| Formula | System | Functional | Remark | Mean in-plane stress (positive if tensile) [GPa] |
|---|---|---|---|---|
| tetragonal (P42/nmc) HfO₂:Be with Be at a cation-site fraction of 3.12% and compensating V_O at an O-site fraction of 1.56% | epitaxial constraint: polar phase (111), biaxial strain 0%, orientation of lowest energy for this phase, 1 SQS, Hf₃₁BeO₆₃ | r2SCAN+rVV10 | the tetragonal cell is distorted, and is tetragonal only on average | 1.3 |